Computed values

r2SCAN + T-matrix and Boltzmann transport run on 3C-SiC [F-43m], interstitial Ta, charge +3, no free-carrier scattering, 1e20 defects/cm³ (remark: this method missed its lab check on dopants that give free carriers; the defect's scattering is probably a little low; may not be converged in the phonon mesh) finished: κ_L (300 K, boundary MFP 20 nm) = 24.4 W/mK, κ_L (300 K, boundary MFP 100 nm) = 43.5 W/mK, κ_L (300 K, boundary MFP 1000 nm) = 58.4 W/mK